DFT results

Q: What does transition-state theory on optB88-vdW//r2SCAN+rVV10 give for bis(dimethylamino)dimethylsilane adsorbed on methylated amorphous SiO₂ with 2.8 × 10¹⁴ Si-CH₃/cm² and 1.4 × 10¹⁴ OH/cm² (SiOCH model) (1.45 nm² cell, gas at 10 Pa) (remark: not checked against measurements; one patch of a glass that a learned potential made; the slab may have a lower form)?
A: The base-10 logarithm of the equilibrium fractional coverage of the intact adsorbate at 250 °C, without reactions is -4.3.

Task: estimate the transition-state theory on rev-vdW-DF2//r2SCAN+rVV10 result for isopropoxodimethylaluminium adsorbed on a full inhibitor layer of aniline (bound by aniline → C6H6N* + ½ H2; 2.0 per nm²) on clean (110) facet of W (1.48 nm² cell, gas at 10 Pa) (remark: not checked against measurements; with estimated vibrations).
Answer: base-10 logarithm of the equilibrium fractional coverage of the intact adsorbate at 250 °C, without reactions -2.0